{"formula": "Rb3Tl2PaSe6", "sg": "C2/m", "xc": "r²SCAN+rVV10", "plasma frequency [eV]": 1.21, "rms Fermi velocity [×10⁵ m/s]": 2.77, "resistivity times mean free path [×10⁻¹⁶ Ω m²]": 97.1, "lowest plasma frequency [eV]": 0.13, "highest plasma frequency [eV]": 1.62, "resistivity times mean free path along best axis [×10⁻¹⁶ Ω m²]": 56.4}
{"formula": "YZr4S8", "sg": "R-3m", "xc": "r2SCAN meta-GGA", "plasma frequency [eV]": 3.38, "rms Fermi velocity [×10⁵ m/s]": 5.71, "resistivity times mean free path [×10⁻¹⁶ Ω m²]": 25.3, "lowest plasma frequency [eV]": 1.91, "highest plasma frequency [eV]": 3.91, "resistivity times mean free path along best axis [×10⁻¹⁶ Ω m²]": 18.8}
{"formula": "TaNb2Mo3", "sg": "P4/mmm", "xc": "r2SCAN meta-GGA", "plasma frequency [eV]": 7.75, "rms Fermi velocity [×10⁵ m/s]": 8.39, "resistivity times mean free path [×10⁻¹⁶ Ω m²]": 7.21, "lowest plasma frequency [eV]": 7.07, "highest plasma frequency [eV]": 8.07, "resistivity times mean free path along best axis [×10⁻¹⁶ Ω m²]": 6.69}
{"formula": "Mn3Ir4Ga", "sg": "Pmmm", "xc": "r2SCAN meta-GGA", "plasma frequency [eV]": 3.25, "rms Fermi velocity [×10⁵ m/s]": 3.34, "resistivity times mean free path [×10⁻¹⁶ Ω m²]": 19.3, "lowest plasma frequency [eV]": 0.40, "highest plasma frequency [eV]": 4.36, "resistivity times mean free path along best axis [×10⁻¹⁶ Ω m²]": 10.7}
{"formula": "Ti6FeZn", "sg": "I4/mmm", "xc": "r2SCAN meta-GGA", "plasma frequency [eV]": 2.98, "rms Fermi velocity [×10⁵ m/s]": 2.24, "resistivity times mean free path [×10⁻¹⁶ Ω m²]": 13.8, "lowest plasma frequency [eV]": 2.20, "highest plasma frequency [eV]": 3.31, "resistivity times mean free path along best axis [×10⁻¹⁶ Ω m²]": 11.7}
{"formula": "La4AuAl", "sg": "P21/m", "xc": "r2SCAN meta-GGA", "plasma frequency [eV]": 2.41, "rms Fermi velocity [×10⁵ m/s]": 2.55, "resistivity times mean free path [×10⁻¹⁶ Ω m²]": 23.3, "lowest plasma frequency [eV]": 2.26, "highest plasma frequency [eV]": 2.59, "resistivity times mean free path along best axis [×10⁻¹⁶ Ω m²]": 20.3}
{"formula": "Pd5Se2", "sg": "C2/c", "xc": "r2SCAN meta-GGA", "plasma frequency [eV]": 2.68, "rms Fermi velocity [×10⁵ m/s]": 2.95, "resistivity times mean free path [×10⁻¹⁶ Ω m²]": 21.6, "lowest plasma frequency [eV]": 2.53, "highest plasma frequency [eV]": 2.88, "resistivity times mean free path along best axis [×10⁻¹⁶ Ω m²]": 18.7}
{"formula": "Ca2Pt3AuGa4", "sg": "P-4m2", "xc": "r2SCAN meta-GGA", "plasma frequency [eV]": 4.98, "rms Fermi velocity [×10⁵ m/s]": 6.24, "resistivity times mean free path [×10⁻¹⁶ Ω m²]": 13.0, "lowest plasma frequency [eV]": 3.73, "highest plasma frequency [eV]": 5.50, "resistivity times mean free path along best axis [×10⁻¹⁶ Ω m²]": 10.5}
{"formula": "YMgZn10", "sg": "Pmmm", "xc": "r2SCAN meta-GGA", "plasma frequency [eV]": 5.27, "rms Fermi velocity [×10⁵ m/s]": 8.33, "resistivity times mean free path [×10⁻¹⁶ Ω m²]": 15.9, "lowest plasma frequency [eV]": 4.32, "highest plasma frequency [eV]": 6.34, "resistivity times mean free path along best axis [×10⁻¹⁶ Ω m²]": 11.9}
{"formula": "Zr2TaIn", "sg": "P4/mmm", "xc": "r2SCAN meta-GGA", "plasma frequency [eV]": 4.14, "rms Fermi velocity [×10⁵ m/s]": 3.94, "resistivity times mean free path [×10⁻¹⁶ Ω m²]": 11.8, "lowest plasma frequency [eV]": 2.57, "highest plasma frequency [eV]": 4.74, "resistivity times mean free path along best axis [×10⁻¹⁶ Ω m²]": 9.27}
{"formula": "ordered PdIn0.5Al0.5", "sg": "P2_1", "xc": "r2SCAN meta-GGA", "plasma frequency [eV]": 4.73, "rms Fermi velocity [×10⁵ m/s]": 6.89, "resistivity times mean free path [×10⁻¹⁶ Ω m²]": 16.0, "lowest plasma frequency [eV]": 4.63, "highest plasma frequency [eV]": 4.78, "resistivity times mean free path along best axis [×10⁻¹⁶ Ω m²]": 15.7}
{"formula": "Pd6Ag2S", "sg": "Fm-3m", "xc": "r2SCAN meta-GGA", "plasma frequency [eV]": 2.28, "rms Fermi velocity [×10⁵ m/s]": 3.21, "resistivity times mean free path [×10⁻¹⁶ Ω m²]": 36.4}